Calculated properties

MnPt7Si2 (I4/mmm), (100) surface, 3.9 Å film | PET-OMat-S (machine-learned potential) (remark: not the ground state) | specific surface energy 1.71 J m⁻²
cubic CaZrF6 (Fm-3m), (001) surface, 12.8 Å film | HSE03 (remark: doubtful: it includes the strain energy of another functional's geometry) | specific surface energy 0.32 J m⁻²
RbLiCdS2(010) slab (#12), 4.2 Å thick film | r2SCAN+D3(BJ)-ATM (remark: doubtful: it includes the strain energy of another functional's geometry) | specific surface energy 0.47 J m⁻²
SrNi4P2(001) slab (#136), 7.0 Å thick film | DFT (r2SCAN) | specific surface energy 1.44 J m⁻²
Cs3F2Cl (P-3m1), (10-10) surface, 7.6 Å film | hybrid DFT (HSE06) | specific surface energy 0.27 J m⁻²
YNi2Cu4(101) slab (#139), 7.6 Å thick film | HSE12s+SOC (remark: doubtful: it includes the strain energy of another functional's geometry) | specific surface energy 1.54 J m⁻²
TiZn3 (P63/mmc), (0001) surface, 8.5 Å film | vdW-DF-C09 | specific surface energy 2.07 J m⁻²
BeGeSb2 (I-42d), (110) surface, 8.2 Å film | HISS (remark: doubtful: it includes the strain energy of another functional's geometry) | specific surface energy 0.83 J m⁻²
NbSiSb(100) slab (#129), 5.4 Å thick film | DFT (LDA) (remark: doubtful: it includes the strain energy of another functional's geometry) | specific surface energy 1.99 J m⁻²
wolframite-type GaNbO4(001) slab, 4.9 Å thick film | r2SCAN+D3(BJ)-ATM | specific surface energy 1.38 J m⁻²
Hf2CN (I41/amd), (001) surface, 9.1 Å film | DFT-PBEsol | specific surface energy 1.79 J m⁻²
Cd2SSe(110) slab (#141), 5.9 Å thick film | DFT-PBEsol | specific surface energy 0.74 J m⁻²
AgCu2Al (Pmmn), (100) surface, 12.9 Å film | PBEsol+D3(BJ) (remark: doubtful: it includes the strain energy of another functional's geometry) | specific surface energy 2.17 J m⁻²
BaSn2Te3(010) slab (#2), 20.9 Å thick film | SG4 (remark: doubtful: it includes the strain energy of another functional's geometry) | specific surface energy 0.31 J m⁻²
LaNi2SbN (Cmcm), (100) surface, 5.6 Å film | hybrid DFT (HSE06) (remark: doubtful: it includes the strain energy of another functional's geometry) | specific surface energy 1.41 J m⁻²
TiPdZnAl(110) slab (#216), 8.7 Å thick film | r2SCAN+SOC | specific surface energy 1.43 J m⁻²